[r²SCAN] B₂BaCa₂Pt₇ (R-3m): permittivity at 633 nm (ε1) = -6.4, permittivity at 633 nm (ε2) = 16